DFT results

1. monoclinic CsVS2 (space group C2/c): DFT (LDA) total magnetic moment per atom 0.10 Bohr magnetons per atom
2. orthorhombic In4GeS3 (space group Pmmn): SevenNet-l3i5 (machine-learned potential) (remark: doubtful: it relaxed to a cell whose proportions differ from the given one's by over 8%; without LO-TO splitting) maximum zone-center phonon frequency (no LO-TO splitting) 240 cm^-1
3. B2 CaPd, (1 1 0) surface, d_slab = 14.7 Å: vdW-DF-cx DOS near E_F (about ±0.2 eV) 0.395 states/eV per atom
4. rock-salt scandium nitride (space group Fm-3m): rMS-RPBEl DOS near E_F (about ±0.4 eV) 0.023 states/eV per atom